| Crystal | Case | Functional | Remark | Result |
|---|---|---|---|---|
| fluorinated α-Al2O3(0001), with 5.1 terminal F and 5.1 bridging F per nm² | recoil ejection of AlF from the surface, kick along the outward normal to the group AlF as a whole with ligands that it shared with its neighbours, which has 5 Al-O and 2 F-Al bonds to the surface and whose Al lies 3.24 Å below the highest atom, 1.37 nm² cell at 0 K, one trajectory after a recoil of 33.07 eV, the departing fragment being the kicked atoms with any ligands that hung on them, less any that have broken away | r2SCAN molecular dynamics | - | decelerating force on the departing fragment at 124.87 fs -0.58 eV/Å; decelerating force on the departing fragment at 152.17 fs -0.09 eV/Å |
| AlN(0001), with NH2 on three in four of the top Al atoms and NH3 on the rest, then modified (NH2 replaced by F: 1.0 per nm²) | recoil ejection of AlF from the surface, kick along the outward normal to the group AlF as a whole, which has 3 Al-N bonds to the surface and whose Al lies 2.52 Å below the highest atom, 1.00 nm² cell at 0 K, one trajectory after a recoil of 15.69 eV, the departing fragment being the kicked atoms with any ligands that hung on them, less any that have broken away | r2SCAN molecular dynamics | may be off, as the trajectory didn't conserve energy well | decelerating force on the departing fragment at 6.7 fs 5.83 eV/Å; decelerating force on the departing fragment at 13.72 fs 7.65 eV/Å; decelerating force on the departing fragment at 21.63 fs 7.31 eV/Å; decelerating force on the departing fragment at 33.61 fs 5.34 eV/Å; decelerating force on the departing fragment at 48.61 fs 1.43 eV/Å; decelerating force on the departing fragment at 66.61 fs 1.63 eV/Å |
| S-substituted monoclinic HfO2(-111) (5.3 S/nm² on O sites, starting from the bare surface) | recoil ejection of HfS3 from the surface, outward-normal kick to the whole HfS3 group incl. shared ligands, 3 Hf-O and 5 S-Hf bonds to the surface, Hf 1.44 Å below the highest atom, 1.31 nm² cell, 0 K, one trajectory, 17.5 eV recoil, departing fragment = kicked atoms plus ligands that stayed on them, minus any that broke away | r2SCAN molecular dynamics | - | decelerating force on the departing fragment at 15.54 fs 8.45 eV/Å; decelerating force on the departing fragment at 34.06 fs 7.90 eV/Å; decelerating force on the departing fragment at 53.74 fs 6.18 eV/Å; decelerating force on the departing fragment at 77.72 fs 2.56 eV/Å; decelerating force on the departing fragment at 107.72 fs 0.65 eV/Å; decelerating force on the departing fragment at 137.72 fs 3.01 eV/Å |
| clean Ge(100)-p(2×2) buckled-dimer surface after addition of 1.6 O atoms per nm² | recoil ejection of Ge from the surface, kick along the outward normal to the Ge atom, which has 3 Ge-Ge and 2 Ge-O bonds to the surface and lies 0.82 Å below the highest atom, 1.28 nm² cell at 0 K, one trajectory after a recoil of 5.984 eV, the departing fragment being the kicked atoms with any ligands that hung on them, less any that have broken away | r2SCAN molecular dynamics | - | decelerating force on the departing fragment at 14.63 fs 2.82 eV/Å; decelerating force on the departing fragment at 27.8 fs 2.44 eV/Å; decelerating force on the departing fragment at 45.05 fs 1.23 eV/Å; decelerating force on the departing fragment at 62.99 fs 1.57 eV/Å; decelerating force on the departing fragment at 83.99 fs 2.01 eV/Å; decelerating force on the departing fragment at 110.99 fs 0.96 eV/Å |